Calculated properties

[r²SCAN+rVV10] cubic-derived (Fm-3m) ZrO2 (111) film with 3 layers of metal ions and vacuum on both sides, bare surfaces, constrained to its original symmetry (remark: not checked against measurements; keeps its phase only while its symmetry is held): mean cation Bader charge in cation layer 1 (counted from the surface, mean of both faces) = 2.69 e, mean cation Bader charge in cation layer 2 (counted from the surface, mean of both faces) = 2.72 e